1. Zr4HfN4 (space group I4/m): DFT-r2SCAN lattice constant a 7.180 Å, lattice constant c 4.656 Å
2. BaHfS3 (space group Pnma), (001) surface, 3.5 Å film: SG4 (remark: doubtful: it includes the strain energy of another functional's geometry) surface energy 0.93 J/m²
3. Ni3Pt3Ir (space group R-3): DFT-PBEsol net magnetic moment 0.25 μB per atom
4. GaAlZnSiAs4 (space group I-4): SevenNet-0+D3(BJ) (machine-learned potential) bulk modulus 67 GPa
5. Zn4Ba3Si4 (space group Immm): r2SCAN+D3(BJ) density of states within about 0.4 eV of the Fermi level 0.288 states/eV per atom
6. GaAgCa2N (space group P21/m): DFT-PBEsol bulk modulus 58 GPa
7. Hf2VC3 (space group P-3m1), (10-10) surface, 10.9 Å film: DFT-r2SCAN mean distance to the nearest neighbour 2.023 Å, distance between the film's outermost nuclei 10.10 Å, shortest distance between two atoms 1.619 Å
8. ordered Ge0.5Si0.5O2 (space group I41md), point defect Si_{Ge}^{0}, 48-atom simulation cell, with respect to the elemental phases: DFT-HSE06 (remark: doubtful: it includes the strain energy of another functional's geometry) formation energy -3.11 eV
9. L21 GaCo2Ti, point defect Zr_{Ti}, 1/8 substitution: PBEsol+DMFT largest lasting moment of a d shell in the paramagnet 0.362 μB, largest instantaneous moment of a d shell 1.578 μB
10. Rh3W (space group Pmmn): DFT-PBEsol bulk modulus 318 GPa
11. Hf5BN4 (space group I4/m), point defect C_{N}, 1/12 substitution: DFT-PBEsol substitution energy 1.59 eV
12. Al7BSb8 (space group Imm2): DFT (LDA) (remark: doubtful: it includes the strain energy of another functional's geometry) energy of mixing from AlSb and BSb in the P42/mnm structure 59.96 meV/atom
13. CdI2-type SiS2 (space group P-3m1), Mn substituting for Si, 1 in 9: DFT (LDA) (remark: doubtful: it includes the strain energy of another functional's geometry) substitution energy 0.35 eV
14. Co6ZrSi6(10-11) surface (space group P6/mmm), film 11.0 angstroms in thickness: MACE-MPA-0 (machine-learned potential) surface energy 2.05 J/m²
15. AsP3 (space group R3), point defect H_{i}^{0}, in the arsenic-rich limit, using a cell of 36 atoms: DFT-r2SCAN formation energy 1.00 eV
16. AgZr2Hf(110) surface (space group P4/mmm), film 8.9 angstroms in thickness: DFT-PBEsol density of states within about 0.2 eV of the Fermi level 1.294 states/eV per atom
17. ordered SnZnTe1.25Se0.75 (space group Cmm2): rev-vdW-DF2 density 5.644 g/cm³, mean distance to the nearest neighbour 2.739 Å, lattice constant a 8.676 Å, lattice constant b 8.783 Å, lattice constant c 12.44 Å, mean distance from Se to its 4 nearest neighbours 2.839 Å
18. Cu5Mg (space group C2/m): r2SCAN+D3(BJ)-ATM density of states within about 0.2 eV of the Fermi level 0.304 states/eV per atom
19. In2YKCl6 (space group R3): DFT-r2SCAN lattice constant a 7.803 Å, lattice constant c 18.66 Å
20. Ga4CoIr2 (space group R-3m), point defect Ir_{Co}^{0}, 28-atom supercell: DFT-r2SCAN density of states within about 0.4 eV of the Fermi level 0.489 states/eV per atom
21. GaFeV2(110) surface (space group Ama2), film 9.3 angstroms in thickness: BEEF-vdW density of states within about 0.2 eV of the Fermi level 1.024 states/eV per atom
22. Cu2GeSe2Te(100) surface (space group Imm2), film 8.1 angstroms in thickness: WC calculated band gap 0.00 eV
23. ReMo2NbS8 (space group Pmm2), point defect P_{S} (next to 1 Mo and 2 Re), 1/16 substitution: rVV10 density of states within about 0.4 eV of the Fermi level 0.325 states/eV per atom
24. Rh3ZrGe2 (space group P63/mmc), point defect Si_{Ge}, 1/12 substitution: DFT-r2SCAN density of states within about 0.4 eV of the Fermi level 0.319 states/eV per atom